DFT results

At the HSE06 level, Pb₃Hg₂ZnS₆ (space group P3m1, trigonal) shows a ρ of 6.075 g/cm3, an average nearest-neighbor distance ⟨dNN⟩ of 2.590 Å, a lattice parameter along the a axis of 4.130 Å, a c-axis length of 23.70 Å and an average of the 4 shortest interatomic distances from the Pb site of 2.866 Å. According to HSE06, MgGaTlSe₂Te₂ (space group C2, monoclinic) (+4.5% shear, axes [001] and [010]) has a calculated lowest direct band-gap energy E_dir of 1.274 eV, a strain energy Es of 3.751 meV atom⁻¹ and a shear stress component of 0.865 GPa.